| Crystal | Space group | Case | Method | Result |
|---|---|---|---|---|
| rhombohedral CoO | R-3m, #166 | - | DFT-PBEsol | computed band gap 0.0 eV |
| rhombohedral Zn2SnSiO6 | R3, #146 | under biaxial strain of +2% in the (11-20) plane | DFT-r2SCAN | volume 10 Å³/atom |